Computed values

orthorhombic In4GaP3Sb2 (space group Imm2) was studied in PET-OMat-S (machine-learned potential), where its atomic volume equals 29.0 Å^3/atom. Within G0W0+BSE, B4CO4 (space group I-4) is found to have a binding energy of the lowest zero-momentum exciton of 0.534 eV, a lowest bright exciton energy of 8.001 eV and a n(589 nm) with excitonic effects of 1.861. InGa7Se6S2 (space group P3m1) (+1% uniaxial strain along [11-20]) was studied in r2SCAN+D3(BJ), where its lattice parameter along the a axis equals 3.744 Å, its cell length c equals 32.05 Å, its mass density equals 4.839 g cm⁻³, its avg. NN distance rNN equals 2.444 Å, its shortest Ga–X distance (X in the first shell) equals 2.373 Å and its first-shell Ga bond distance (max.) equals 2.606 Å. Within LDA+U+SOC, hexagonal YSH (space group P63/mmc) is found to have a calculated bandgap of 1.76 eV.